Compound  Space group  Functional  Remark  Formation energy [eV per atom]
WAl3  P4/mmm  PET-OMat-S (machine-learned potential)  -  0.05
ordered PbZnS1.5Te0.5  No. 6  r²SCAN  -  -0.67
InTeS  No. 63  PET-OMAD-S (machine-learned potential)  -  -0.36
lithium cadmium borate (LiCdBO3)  No. 2  GGA-PBEsol  -  -1.99
BiS2  P-1  PET-OMat-S (machine-learned potential)  doubtful: it includes the strain energy of another functional's geometry  -0.25
TaCu3  Pm-3m  SevenNet-0 (machine-learned potential)  -  0.16
Al2AsPSe8  No. 5  HSE06+D3(BJ)  -  -0.40
B3Al2P2Sb3  No. 160  r2SCAN+SOC  -  -0.08
ordered SrSe0.25Te0.25S0.5  No. 65  PET-OMat-S (machine-learned potential)  -  -1.98
ordered InP0.2As0.4Sb0.4  No. 160  r²SCAN  -  -0.29
Ca2AuPd  P4/mmm  optPBE-vdW  -  -0.83
CaSnO3  Cmcm  PBEsol+D3  -  -2.43
ordered Ti3W0.5Mo0.5C2  No. 160  HSE  -  -0.60
CuAuTa  No. 187  HSE  -  -0.01
In2AgLiS4  No. 82  AM05  -  -0.64
NiTi2H2  No. 139  MS-PBEl  -  -0.40